First-principles data

[HSE06] monoclinic Y₃Sc₄N₇ (Cm) (remark: doubtful: it includes the strain energy of another functional's geometry): configurational energy relative to the ordered C2/m structure containing 48% unlike pairs = 3.054 meV per atom